Calculated properties

InSc2YN4 (Pmm2), neutral point defect Sc_Y, under +2% of biaxial strain in the (001) plane (on the ordered crystal's own axes), 32-atom cell by AM05 -> computed maximum gap around the Fermi energy 0.636 eV, computed E_LUMO − E_HOMO 0.636 eV
BiSbTe3, neutral point defect Te_Bi in a sheet, 20-atom cell by LAK (remark: doubtful) -> work function Φ 4.58 eV
NbTaAgLiO6 (C2), neutral point defect Li_i, 30-atom cell by PBE -> computed maximum gap around the Fermi energy 2.257 eV, computed E_LUMO − E_HOMO 0.000 eV
VAgOSe (Pmm2) by r2SCAN -> heat of formation -1.00 eV per atom